First-principles data

FrTiSe2 (C2/c) by r2SCAN+rVV10 → field gradient Vzz (Fr) 9.00 ×10²¹ V/m², field gradient's asymmetry (Fr) 0.49, field gradient Vzz (Ti) -4.47 ×10²¹ V/m², field gradient's asymmetry (Ti) 0.23, quadrupole coupling size (Ti) 26.7 MHz, highest NQR line (Ti) 5.69 MHz
RbZrS2F (P21/m) by r2SCAN+rVV10 → field gradient Vzz (Rb) -2.82 ×10²¹ V/m², field gradient's asymmetry (Rb) 0.24, quadrupole coupling size (Rb) 9.10 MHz, highest NQR line (Rb) 4.59 MHz, field gradient Vzz (Zr) -5.08 ×10²¹ V/m², field gradient's asymmetry (Zr) 0.24
Ca₃Ni₇Ga₂ intermetallic (R-3m, no. 166) by r2SCAN → field gradient Vzz (Ga) -8.51 ×10²¹ V/m², field gradient's asymmetry (Ga) 0.00, quadrupole coupling size (Ga) 35.2 MHz, highest NQR line (Ga) 17.6 MHz
Ca₃MgPt₃ intermetallic (Cmcm, no. 63) by r2SCAN → field gradient Vzz (Mg) 3.27 ×10²¹ V/m², field gradient's asymmetry (Mg) 0.68, quadrupole coupling size (Mg) 15.7 MHz, highest NQR line (Mg) 4.39 MHz
BaPtS₃ (barium platinum sulfide) (P6₃/mmc, no. 194) by r2SCAN → field gradient Vzz (Ba) 14.6 ×10²¹ V/m², field gradient's asymmetry (Ba) 0.00, quadrupole coupling size (Ba) 83.1 MHz, highest NQR line (Ba) 41.5 MHz, field gradient Vzz (S) -16.8 ×10²¹ V/m², field gradient's asymmetry (S) 0.04
Pd₁₄PtIn intermetallic (Amm2, no. 38) by r2SCAN → field gradient Vzz (In) -1.29 ×10²¹ V/m², field gradient's asymmetry (In) 0.62, quadrupole coupling size (In) 24.1 MHz, highest NQR line (In) 3.89 MHz
Na₂AcTcN₄ (sodium actinium technetium nitride) (Pmn2₁, no. 31) by r2SCAN → field gradient Vzz (Na) 1.03 ×10²¹ V/m², field gradient's asymmetry (Na) 0.88, quadrupole coupling size (Na) 2.59 MHz, highest NQR line (Na) 1.45 MHz, field gradient Vzz (Ac) 6.35 ×10²¹ V/m², field gradient's asymmetry (Ac) 0.89
6H-perovskite Ba₃CeRu₂O₉ by r2SCAN → field gradient Vzz (Ru) 18.1 ×10²¹ V/m², field gradient's asymmetry (Ru) 0.22, quadrupole coupling size (Ru) 201 MHz, highest NQR line (Ru) 59.7 MHz
Ca₃LaMg₂ intermetallic (Pmc2₁, no. 26) by r2SCAN → field gradient Vzz (La) 9.31 ×10²¹ V/m², field gradient's asymmetry (La) 0.19, quadrupole coupling size (La) 46.4 MHz, highest NQR line (La) 9.90 MHz
Eu5O4(SeO3)2Cl3 (C2/m) by r2SCAN → field gradient Vzz (Se) -36.7 ×10²¹ V/m², field gradient's asymmetry (Se) 0.11
CaAu₄Ge₂ (calcium gold germanide) (C2/m, no. 12) by r2SCAN → field gradient Vzz (Ca) 1.34 ×10²¹ V/m², field gradient's asymmetry (Ca) 0.39, quadrupole coupling size (Ca) 1.32 MHz, highest NQR line (Ca) 0.279 MHz, field gradient Vzz (Ge) 5.49 ×10²¹ V/m², field gradient's asymmetry (Ge) 0.63
HfWSi (Pnma) by r2SCAN → field gradient Vzz (Si) -1.42 ×10²¹ V/m², field gradient's asymmetry (Si) 0.50
NH₄GaBP₂O₈(OH) (P2₁/c, no. 14) by r2SCAN → field gradient Vzz (N) -0.80 ×10²¹ V/m², field gradient's asymmetry (N) 0.80, quadrupole coupling size (N) 0.396 MHz, highest NQR line (N) 0.376 MHz, field gradient Vzz (Ga) -2.65 ×10²¹ V/m², field gradient's asymmetry (Ga) 0.27
Sr2ZnMoO6 (C2/m) by r2SCAN → field gradient Vzz (Sr) -2.79 ×10²¹ V/m², field gradient's asymmetry (Sr) 0.54, quadrupole coupling size (Sr) 20.6 MHz, highest NQR line (Sr) 3.34 MHz, field gradient Vzz (Zn) 0.46 ×10²¹ V/m², field gradient's asymmetry (Zn) 0.43
CaZn2(AsO4)2·4H2O (Pc) by r2SCAN → field gradient Vzz (Ca) 0.66 ×10²¹ V/m², field gradient's asymmetry (Ca) 0.45, quadrupole coupling size (Ca) 0.648 MHz, highest NQR line (Ca) 0.136 MHz
Ce3Cr2N6 (I4/mmm) by r2SCAN → field gradient Vzz (Cr) 6.37 ×10²¹ V/m², field gradient's asymmetry (Cr) 0.06, quadrupole coupling size (Cr) 23.1 MHz, highest NQR line (Cr) 11.6 MHz
Ag₂ZnGa intermetallic (Imm2, no. 44) by r2SCAN → field gradient Vzz (Ag) 1.21 ×10²¹ V/m², field gradient's asymmetry (Ag) 0.22, field gradient Vzz (Zn) -3.38 ×10²¹ V/m², field gradient's asymmetry (Zn) 0.07, quadrupole coupling size (Zn) 9.97 MHz, highest NQR line (Zn) 2.99 MHz
ordered Nb₃In₀.₅Ga₀.₅ (R-3, no. 148) by r2SCAN → field gradient Vzz (Nb) 10.5 ×10²¹ V/m², field gradient's asymmetry (Nb) 0.17, quadrupole coupling size (Nb) 81.2 MHz, highest NQR line (Nb) 13.5 MHz, field gradient Vzz (In) 0.30 ×10²¹ V/m², field gradient's asymmetry (In) 0.00
Mn₂TiTe₄ (manganese titanium telluride) (C2/m, no. 12) by r2SCAN → field gradient Vzz (Mn) -0.84 ×10²¹ V/m², field gradient's asymmetry (Mn) 0.52, quadrupole coupling size (Mn) 6.68 MHz, highest NQR line (Mn) 1.91 MHz, field gradient Vzz (Ti) -2.27 ×10²¹ V/m², field gradient's asymmetry (Ti) 0.24
Tl₂InGaTe₄ (thallium indium gallium telluride) (I-42m, no. 121) by r2SCAN+rVV10 → field gradient Vzz (Ga) -0.141 ×10²¹ V/m², field gradient's asymmetry (Ga) 0.00, quadrupole coupling size (Ga) 0.583 MHz, highest NQR line (Ga) 0.292 MHz, field gradient Vzz (Te) -27.9 ×10²¹ V/m², field gradient's asymmetry (Te) 0.59
Sc₂NiAl₄Si₂ (scandium nickel aluminum silicide) (I4/mmm, no. 139) by r2SCAN → field gradient Vzz (Si) -0.08 ×10²¹ V/m², field gradient's asymmetry (Si) 0.00
YZr₂Fe intermetallic (Immm, no. 71) by r2SCAN → field gradient Vzz (Y) 6.12 ×10²¹ V/m², field gradient's asymmetry (Y) 0.91, field gradient Vzz (Zr) 7.11 ×10²¹ V/m², field gradient's asymmetry (Zr) 0.65, quadrupole coupling size (Zr) 30.3 MHz, highest NQR line (Zr) 8.49 MHz
CaLaCu intermetallic (Cmcm, no. 63) by r2SCAN → field gradient Vzz (Ca) 1.71 ×10²¹ V/m², field gradient's asymmetry (Ca) 0.71, quadrupole coupling size (Ca) 1.68 MHz, highest NQR line (Ca) 0.342 MHz, field gradient Vzz (La) -7.92 ×10²¹ V/m², field gradient's asymmetry (La) 0.10
Sn₄As₃Se (C2/m, no. 12) by r2SCAN+rVV10 → field gradient Vzz (Se) -2.67 ×10²¹ V/m², field gradient's asymmetry (Se) 0.48